Calculated properties

Within HSE12, an intermetallic Pt3Ni(110) slab (space group Pmmm) (6.6 Å thick film) is found to have a computed energy band gap of 0.0 eV.